DFT results

reaction GeOF(g) → GeF(g) + O(g) by r2SCAN-D4//ωB97X-D3(BJ) (remark: not checked against measurements) → BDE(0 K) 4.27 eV
YSi (Cmcm), randomly placed Y vacancies, 6.2 per 100 lattice sites, or 12% of the Y sites by PBEsol → density 4.21 g cm⁻³, volume change relative to the perfect crystal with the same number of lattice sites (uncertainty at least 0.5 percentage points) -0.9 %
gas-phase oxygen transfer Rh(acac)(CO) + N2O → RhO(acac)(CO) + N2, acac: acetylacetonate by transition-state theory with Eckart tunneling on ωB97M-V//ωB97X-D3(BJ) (remark: this method missed its lab check on rates; spin-contaminated; needs a change of spin, so may be far slower) → singlet-channel log₁₀[k_∞(100 °C)/(cm³ molecule⁻¹ s⁻¹)] -21.4, singlet-channel log₁₀[k_∞(200 °C)/(cm³ molecule⁻¹ s⁻¹)] -19.7, singlet-channel log₁₀[k_∞(300 °C)/(cm³ molecule⁻¹ s⁻¹)] -18.6, singlet-channel log₁₀[k_∞(400 °C)/(cm³ molecule⁻¹ s⁻¹)] -17.8
Si–N bond-breaking reaction between H2PO4⁻ and a cluster mimicking silicon nitride (Si(OH)3-NHSiH3) under aqueous conditions, associative pathway, 3 additional explicit waters, etchant concentration 1 mol/L by ωB97M-V/SMD//B3LYP-D4 (remark: this method missed its lab check; the change with temperature is unreliable; ωB97M-V's Si-N barriers are far below those from measured etch rates) → maximum Gibbs energy rise from the reactants or any minimum to a later transition state at 80 °C 72.0 kJ/mol, log₁₀(k_TST/s⁻¹) per bond (80 °C, [etchant] = 1 M) 2.2, maximum Gibbs energy rise from the reactants or any minimum to a later transition state at 160 °C 88.4 kJ/mol, log₁₀(k_TST/s⁻¹) per bond (160 °C, [etchant] = 1 M) 2.3
methyl-terminated OSG (SiCOH) with Me/Si ≈ 0.33 (Si30C10O55H30 cell), one H2 molecule, bottleneck of one cell, d(center–nearest atom) = 2.01 Å in the unperturbed host, guest–host d_min = 2.19 Å for H···H by PBE0-D3(BJ) on r2SCAN+rVV10 geometries (remark: not checked against measurements; the glass is a bond-switching model) → permeation barrier (highest point on the lowest-barrier path through the glass, relative to the free gas) -0.01 eV, E_TS − E_min for diffusion (TS: highest point of the easiest path through the glass, min: lowest-energy site) 0.12 eV
amorphous form of InGaZnO4, In atom (neighbours O at 2.08, 2.08, 2.09, 2.12 and 2.28 Å; nearest metal Ga at 3.00 Å; 2.53 Å from the defect) at an O vacancy holding two H (charge +1; as two H on metals; the missing O was bonded to 3 In and 1 Zn; nearest metals Zn at 1.7 Å, In at 2.3 Å, In at 2.3 Å, In at 2.5 Å and Zn at 3.0 Å) by r2SCAN (remark: a learned potential made the glass; the structure isn't a minimum in HSE06; this method's Ga and In couplings were 30 to 70% too small in two measured radicals; the isotropic part lacks core polarization; this form is never the stable one in HSE06) → isotropic hyperfine interaction with the indium-115 nucleus -24.1 MHz, principal hyperfine parameter A_ii of ¹¹⁵In (smallest in magnitude) -20.6 MHz, ¹¹⁵In hyperfine interaction along the principal axis of second-strongest coupling -25.5 MHz, ¹¹⁵In hyperfine interaction along the principal axis of strongest coupling -26.2 MHz
bare Mo(110) surface, reaction [C4H9S]* + Ru(EtCp)2 → EtCp* + [C4H9S]Ru(EtCp) (Ru(EtCp)2 = bis(ethylcyclopentadienyl)ruthenium) at a full inhibitor layer of butanethiol (bound by BuSH → C4H9S* + ½ H2; 5.9 per nm²), 1.54 nm² slab cell, gas phase at 10 Pa by transition-state theory on r2SCAN+rVV10 (remark: not checked against measurements; a structure isn't fully relaxed; an inhibitor lifts off the surface, over an unknown barrier; from a constrained structure, not a true saddle; the final products' energy is unknown; with estimated vibrations) → log10 of the net turnover frequency in s⁻¹ at 150 °C, neglecting competing reactions -103.1, log10 of the net turnover frequency in s⁻¹ at 250 °C, neglecting competing reactions -83.7, log10 of the net turnover frequency in s⁻¹ at 350 °C, neglecting competing reactions -70.5
otherwise clean silicon(001)-2×1, strained by −3.0% in-plane, reaction GeH3* → GeH2* + H* (decomposition of an adsorbed fragment; the group's H moves to a surface Si atom that is two bonds from its site, and its Ge atom bonds to a surface Si atom that is bonded to its site) at the two atoms of one dimer (Si-GeH3 and Si-H), 2.22 nm² surface cell by r2SCAN+rVV10 (remark: a bare dimer is flat rather than buckled in some state; a state with two lone dangling bonds may have a lower, spin-polarized form) → H-Si internuclear distance across the new bond in the optimized product structure 1.49 Å, Ge-Si internuclear distance across the new bond in the optimized product structure 2.38 Å
VAl3 (100) (I4/mmm, tetragonal), axes: 3.8 × 3.8 × 8.3 Å by rev-vdW-DF2 (remark: not checked against measurements) → electron work function 4.60 eV
C + W system (two neutral atoms in free space), head-on impact, CM-frame energies, lowest electronic state obtained by scalar-relativistic r2SCAN (remark: not checked against measurements) → closest-approach distance at 300 eV 0.639 Å, closest-approach distance at 1000 eV 0.4387 Å, closest-approach distance at 3000 eV 0.2916 Å
amorphous Si3N4 surface with 4.3 NH2 nm⁻² and 4.3 NH nm⁻², (tert-butyl)(dimethylamino)dimethylsilane adsorbed, 1.16 nm² supercell by transition-state theory on optB88-vdW//r2SCAN+rVV10 (remark: not checked against measurements; one patch of a glass that a learned potential made; the slab has a lower form) → Arrhenius E_a for molecular desorption at 250 °C 0.75 eV, log10 of the rate constant for non-dissociative desorption in s⁻¹ at 150 °C 9.5, log10 of the rate constant for non-dissociative desorption in s⁻¹ at 250 °C 11.2, log10 of the rate constant for non-dissociative desorption in s⁻¹ at 350 °C 12.4, log10 of the rate constant for non-dissociative desorption in s⁻¹ at 450 °C 13.2
short-circuited metal-insulator-metal stack (metal: Al(111), insulator: wurtzite Al0.67Sc0.33N(0001)), thickness 12 cation layers, zigzag-chain ordering of the minority cation, fcc-Al strained to the film's in-plane lattice, single domain, abrupt interfaces, P pointing from the first layer to the last by r2SCAN+rVV10 (remark: not checked against measurements; an electrode reconstructed) → out-of-plane polar cation–anion displacement in cation layer 7 0.51 Å, out-of-plane polar cation–anion displacement in cation layer 8 0.51 Å, out-of-plane polar cation–anion displacement in cation layer 9 0.51 Å, out-of-plane polar cation–anion displacement in cation layer 10 0.50 Å, out-of-plane polar cation–anion displacement in cation layer 11 0.50 Å, out-of-plane polar cation–anion displacement in cation layer 12 0.55 Å
the aqueous equilibrium [Ga(H2O)6]³⁺ + C2O4²⁻ ⇌ [Ga(C2O4)(H2O)4]⁺ + 2 H2O, ligand, in any protonation state: oxalate by ωB97M-V/C-PCM//B3LYP-D4 with no outer waters (remark: the same calculation in ωB97M-V/SMD missed its lab check) → binding constant expressed as log10 K at 25 °C 37.0
SnO2(110) (rutile, fluorinated, F coverage 9.3 nm⁻²), reaction Sn* + 4 F* + 3 Hacac(g) → Sn vacancy + SnF(acac)3(g) + 3 HF(g) at a top Sn atom (originally bonded to 5 O and 1 F), 1.29 nm² surface cell by r2SCAN+rVV10 (remark: this method missed its lab check on which materials etch; sensitive to the slab's thickness) → total reaction energy per atom removed 5.60 eV
second transition state in the aqueous cleavage of the Si-N bond of Si(OH)-NH at a corner of the cage Si4(NH)6, whose other corners bear H (a cluster model of silicon nitride) by water (helped by H3PO4), 3 further explicit waters, etchant at 1 mol/L, associative path; at this point: H transfer by ωB97M-V/SMD//B3LYP-D4 → Si-N Wiberg bond order (bond to the leaving group) 0.65, IAO charge on the central Si atom 1.75 e, net atomic charge of the leaving N from IAO population analysis -1.12 e
amorphous phase of In-Ga-Zn-O with 4:2:3 cation stoichiometry, O atom (bonded to 4 In; 3.10 Å from the defect) at interstitial H (charge -1; as H on metal; nearest metals Zn at 1.6 Å, In at 2.1 Å, In at 2.9 Å, In at 3.0 Å and In at 3.1 Å) by r2SCAN (remark: not checked against measurements; a learned potential made the glass; usually not the lowest form at this charge; without the cell's charged background, about 0.2 eV higher per unit of positive charge; with the core hole its sign may differ) → O 1s BE shift (initial state only) vs. mean O BE of the defect-free film -0.32 eV, O 1s binding energy shift without final-state effects, relative to the same atom in the absence of the defect -0.15 eV